Computed values

amorphous In-Ga oxide (In:Ga = 1:1), In atom (bonded to 5 O; 2.97 Å from the defect) at interstitial H (charge +1; as a hydroxyl; nearest metals Ga at 2.4 Å, In at 2.6 Å, Ga at 2.9 Å, In at 3.0 Å and In at 3.2 Å); LAK on r²SCAN geometries (remark: such values missed their lab check, which had only other elements; a learned potential made the glass); quadrupole coupling constant C_Q of ¹¹⁵In: 238 MHz